Computed values

Nb4WSe10 (R3m), -1.5% biaxial strain in the (0001) plane / GFN1-xTB (tight binding) / density of states N(E) averaged over approximately E_F ± 0.4 eV 0.890 states/eV per atom
CoAg2Cu2 (I4/mmm), -1% biaxial strain in the (001) plane / PET-OMat-S (machine-learned potential) / elastic strain energy 0.644 meV atom⁻¹ / mean in-plane normal stress in the tension-positive convention -0.751 GPa